Simulation summary

- CoKRb$_{2}$H$_{6}$ (space group Fm$\bar{3}$m): PBEsol theoretical smallest direct gap 1.792 eV